surface-fluorinated wurtzite ZnO(10-10), θ(F) = 11.9 nm⁻², reaction Zn(Me2amd)2* → Zn vacancy + Zn(Me2amd)2(g) (Me2amd = N,N'-dimethylacetamidinate) at a top Zn atom (originally bonded to 4 F and 1 O), 1.34 nm² cell | rev-vdW-DF2//r2SCAN+rVV10 (remark: not checked against measurements; the surface is metastable, as it has a lower form) | E_des(etch product): 2.97 eV
monoclinic hafnium dioxide in P21/c, monoclinic, Li atom occupying a Hf lattice site (Li_Hf) | DD-RSH-CAM | (3-/-) level relative to the valence band maximum: 2.40 eV | (3-/-) level's depth below the conduction band minimum: 4.38 eV
(101) surface of α-cristobalite SiO2 with a single-silanol density of 4.9 nm⁻², C atom (in C6H20HfN3O3Sn; bonded to 3 H and N; C-N 1.45 Å; one of 4 alike) of the adsorbed product of the step Sn-O-H* + Hf(NMe2)4 → Sn-O-Hf(NMe2)3* + HNMe2 (earlier: SnCl4 binds at O-H and loses Cl as HCl, then H2O replaces the grafted group's Cl with OH, releasing HCl (three times)), coverage 0.61 per nm² | r2SCAN on r2SCAN+rVV10 geometries (remark: the product may have lower forms) | ground-state q_Bader(C): 0.40 e | net Bader charge of the core-ionized carbon atom, core-hole charge included: -0.76 e | increase in the adsorbate's Bader electron population with the core hole (an overestimate of the charge transfer): 0.07 | range (max − min) of C 1s shifts over like atoms in the initial-state approximation: 0.21 eV
the reaction Al(CH3)Cl* → AlCl* + CH3* on Al-terminated γ-TiAl(110) | harmonic transition-state theory on RPBE//rev-vdW-DF2 | log10 of the forward rate constant in s⁻¹ at 200 °C: 7.7 | log10 of the forward rate constant in s⁻¹ at 300 °C: 8.5 | log10 of the forward rate constant in s⁻¹ at 400 °C: 9.0 | 300 °C reverse rate constant per site at unit coverages, log10(k/s⁻¹): 10.4
O at the Σ9 (114)[1-10] symmetric tilt grain boundary in bcc Mo, one solute atom per 0.84 nm² | DFT-r2SCAN (remark: not checked against measurements) | ΔEFS, interstitial solute from bulk Mo to the cleaved surface, solute not relocated after cleavage (negative if bound): -3.73 eV
clean copper (111) surface, reaction Ta(NMe2)5 → Ta(NMe2)4* + NMe2* (Ta(NMe2)5 = pentakis(dimethylamido)tantalum) at a full inhibitor layer of acetic acid (bound by AcOH → C2H3O2* + ½ H2; 6.7 per nm²), less one molecule per cell,, 1.48 nm² cell, gas at 10 Pa | transition-state theory on rev-vdW-DF2//r2SCAN+rVV10 (remark: not checked against measurements; a surface atom is drawn up, over an unknown barrier; no saddle was found; the inhibitors move aside, over an unknown barrier; the product can fall back, so it assumes a further step that takes 1 s; the products lie above the transition state; with estimated vibrations) | log10 of the net turnover frequency in s⁻¹ at 150 °C, neglecting competing reactions: -40.2 | log10 of the net turnover frequency in s⁻¹ at 250 °C, neglecting competing reactions: -35.4 | log10 of the net turnover frequency in s⁻¹ at 350 °C, neglecting competing reactions: -32.1
hydroxylated monoclinic ZrO2 (-111) surface with a bridging OH density of 4.5 nm⁻², tetrakis(dimethylamido)zirconium adsorbed on a full inhibitor layer of acetic acid (bound by AcOH + OH* → C2H3O2* + H2O; 4.5 per nm²), less one molecule per cell,, 1.33 nm² cell | transition-state theory on HSE06-D3(BJ)//r2SCAN+rVV10 (remark: not checked against measurements; with estimated vibrations) | Arrhenius desorption activation energy of the intact molecule at 250 °C: 1.09 eV | log10(k_des/s⁻¹) for molecular desorption at 150 °C: 9.3 | log10(k_des/s⁻¹) for molecular desorption at 250 °C: 11.8
TiN(001)/m-HfO2(010)/TiN(001) (+7.5 O/nm²), mean line of the regular Ti atoms inside the electrode in a stack | r2SCAN ΔSCF (remark: one small model of the interface) | Ti 2p3/2 BE (vs. EF, calibrated to one measured line): 455.15 eV
gaseous Ru(EtCp)(CO)2, name: dicarbonyl(ethylcyclopentadienyl)ruthenium | ωB97M-V//ωB97X-D3(BJ) | cation relaxation energy (E_rearranged − E_neutral geometry): -0.44 eV | energy change of the anion on relaxation from the neutral geometry: -0.41 eV
RuO4 adsorbate on Si(111) with a complete Si–H termination layer, coverage 0.87 per nm², reacted: split into Ru (on Si), 2 × OH (with H from the surface, on Si) and 2 × O (on Si), 4 Ru-O bonds opened | ωB97M-V//r2SCAN+rVV10 (remark: not checked against measurements; other products may be lower) | reaction energy for chemisorption from the gas, with reaction at the surface (negative = exothermic): -8.05 eV
amorphous InGaZnO4 of low density (5.24 g/cm³), O atom (bonded to 1 In and 2 Zn; to 1 In and 3 Zn without the defect; 3.22 Å from the defect) at interstitial H (charge -1; as a hydroxyl; nearest metals Zn at 2.4 Å, Zn at 2.4 Å, Ga at 2.7 Å, In at 3.0 Å and Zn at 3.4 Å) | DFT-r2SCAN (remark: such values missed their lab check; a learned potential made the glass; metals trap two of the electrons, and in HSE06 such forms are almost never as stable as charge +1; includes a lasting rearrangement of the glass) | nuclear quadrupole coupling constant C_Q of ¹⁷O: 3.63 MHz | EFG asymmetry parameter η: 0.09
Cu(cyclo[CH2CH2CHCHCH2CHCHCH])(hfac) adsorbed on Al-terminated θ-CuAl2(001), hfac: hexafluoroacetylacetonate | optB88-vdW//rev-vdW-DF2 (remark: the same calculation in rev-vdW-DF2 missed its lab check; a pose with a barely broken bond is lower; some starts fell apart, so it may be short-lived) | formation energy relative to Cu(s), CH4(g), H2O(g), HF(g) and H2(g): 14.15 eV
ruthenium metal, substitutional Nb dopant (Nb_Ru) | DFT-PBEsol (remark: this method missed its lab check) | lowest eigenvalue of the elastic dipole tensor (positive for lattice expansion): 7.6 eV | intermediate eigenvalue of the elastic dipole tensor (positive for lattice expansion): 7.6 eV | P1 (elastic dipole principal values ordered P1 ≥ P2 ≥ P3, positive for dilatation of the crystal): 9.7 eV
the reaction TiBr4* + AlH2* → AlH2Br* + TiBr3* on Al-terminated Al3Ti(110) | harmonic transition-state theory on RPBE//rev-vdW-DF2 (remark: the program warned about an electronic state) | log10 of the site-normalized forward rate constant in s⁻¹ at unit coverages, 200 °C: 10.5 | log10 of the site-normalized forward rate constant in s⁻¹ at unit coverages, 300 °C: 10.9 | log10 of the site-normalized forward rate constant in s⁻¹ at unit coverages, 400 °C: 11.2 | 300 °C reverse rate constant per site at unit coverages, log10(k/s⁻¹): 8.5
Au self-diffusion along the Σ7 (321)[-111] symmetric tilt grain boundary in fcc Au | DFT-PBEsol (remark: the same calculation in r2SCAN missed its lab check) | activation energy for Au vacancy migration along [-111]: 0.26 eV | activation energy for Au vacancy migration along [1-45]: 0.44 eV | Au SIA migration energy along [-111]: 0.42 eV
Y2O3 on SiO2 (both amorphous), Y atom (bonded to 7 O at 2.29 to 2.55 Å; 3.2 Å into the amorphous Y2O3 from the interface) in a stack | PBEsol ΔSCF on HSE06 geometries (remark: atoms' shifts narrowly missed their lab check; one small model of the interface) | Y 3d core-electron binding energy shift (ΔCEBE), with the a-Y2O3 interior average set to zero: 0.69 eV | initial-state ΔBE(Y 3d) vs. mean line in the a-Y2O3 interior: 0.71 eV | Y 3d final-state shift vs. the mean BE inside the a-Y2O3 layer: -0.02 eV